Computed values

At the r2SCAN meta-GGA level, YSc6InN8 (C2/m, #12) ((001) biaxial strain, ε = +1%) shows a lattice parameter a of 10.36 Å, a unit-cell edge length b of 4.643 Å, a unit-cell parameter c of 9.102 Å, a crystal density of 4.970 g/cm^3, a mean NN distance of 2.250 Å and a shortest bond length from In to its first coordination sphere of 2.247 Å.
At the BEEF-vdW level, HfFeAl5 (P4/mmm) (at 2.5 GPa) shows a density of states within about 0.2 eV of the Fermi energy of 0.398 states/eV per atom.
At the GGA-PBEsol level, Au2Cr2O7 (C2/m, #12) shows a volume of 15.0 Å^3/atom.
At the PBEsol+DMFT level, Fe3Cu2 (R-3m) (remark: not the ground state) shows a largest persistent d-electron local moment in the paramagnet of 1.007 Bohr magnetons, a max. d-shell μ_inst of 2.066 Bohr magnetons and a m*/m_band of 2.152.
At the GGA-PBEsol level, WIr3 (Pm-3m) shows a density of states within about 0.2 eV of the Fermi energy of 0.691 states/eV per atom and a ⟨v_F⟩ of 4.674 10⁵ m/s.
According to BLYP, Sn2MgO3 (Pmn21, #31) ((001) biaxial strain, ε = +2%) (remark: doubtful) has a conduction-band effective mass of 0.48 m_0.
At the HSE06 hybrid DFT level, BaSrHfS4 (Cmcm, #63) shows a heat of formation of -2.07 eV/atom.
According to MS0, Co2N (dicobalt nitride) (P-31m, #162) (remark: doubtful: it includes the strain energy of another functional's geometry) has a heat of formation of 0.26 eV/atom.
At the PBEsol+DMFT level, Ba3SrFe2Se9 (P3m1, #156) (at a pressure of 1.5 GPa) (remark: not the ground state) shows a largest persistent d-electron local moment in the paramagnet of 2.755 Bohr magnetons and a max. d-shell μ_inst of 2.950 Bohr magnetons.
At the GGA-PBEsol level, Hf3ZrC2 (Pm) (+2% uniaxial strain along [010], other dimensions held) shows a density of states within about 0.2 eV of the Fermi energy of 0.555 states/eV per atom, a total energy per atom referenced to zero strain of 5.543 meV per atom and a stress along the uniaxial loading direction (positive for tension) of 5.660 GPa.
According to r2SCAN meta-GGA, Hf3B2 (P4/mbm, #127) (constrained to the Ta3B2 lattice) has an elastic modulus C33 of 397.0 GPa, an elastic modulus C44 of 180.2 GPa, a ν_VRH of 0.280, a speed of sound (longitudinal, polycrystalline) of 5.609 km s⁻¹, a polycrystalline transverse sound velocity of 3.099 km s⁻¹ and a Debye temperature (elastic) of 442.2 K.
At the GGA-PBEsol level, Sc2Rh4Au2B (I4/mmm) shows a lowest zone-centre optic mode frequency (negative when imaginary) of 76.45 cm⁻¹.
According to HSE06 hybrid DFT, GaBN2 (P3m1, #156) has a conduction-band effective mass of 0.39 m_0.
According to rSCAN, SrNbS3 (Pm-3m, #221) has a volume of 22.5 Å^3/atom.
According to SCAN+rVV10, TaZr2Se4Te2 (P3m1, #156) has a volume of 27.0 Å^3/atom.
According to revTPSS, BeCaO2 (I-42d, #122) ((001) biaxial strain, ε = +0.5%) has a volume of 10.3 Å^3/atom.
According to GGA-PBEsol, Nb3W3Mo2 (Cmm2, #35) (+2% uniaxial deformation along [100]) has a volume of 16.3 Å^3/atom.
At the SevenNet-l3i5 (machine-learned potential) level, SnS2 (Fd-3m) shows a shear modulus (VRH average) of 20.19 GPa, a Young's modulus (Voigt–Reuss–Hill average) of 51.04 GPa, an elastic modulus C11 of 53.17 GPa, an elastic modulus C12 of 27.51 GPa, an elastic modulus C44 of 27.36 GPa and a ν_VRH of 0.264.
According to MACE-MPA-0 (machine-learned potential), MnFe3PtNi3 (Cm, #8) (under +1.2% shear between [010] and [001]) (remark: not the ground state) has a total energy per atom referenced to zero strain of 0.509 meV per atom and a shear stress of 1.116 GPa.
According to HSE06 hybrid DFT, BeCd3S2Te2 (R3m, #160) has a heat of formation of -0.62 eV/atom.
At the GGA-PBEsol level, ordered In0.8Al0.2As (Cm, #8) ((100) biaxial strain, ε = +1.5%) shows a volume of 27.6 Å^3/atom.
At the vdW-DF-cx level, CsNa2SbSe4 (I-42m, #121) shows a heat of formation of -0.84 eV/atom.
At the HSE06 hybrid DFT level, CoSn (P21/c, #14) (constrained to the IrSn lattice) (remark: doubtful: the average over energy may be far from the value at the Fermi level itself, and can even change the other way) shows a density of states within about 0.4 eV of the Fermi energy of 0.297 states/eV per atom.
According to r2SCAN meta-GGA, SrMnNiGe2 (C2, #5) has a density of states within about 0.4 eV of the Fermi energy of 0.599 states/eV per atom, a spin polarization around the Fermi energy of -0.83 % and a maximum spin magnetic moment on a single atom of 3.345 Bohr magnetons.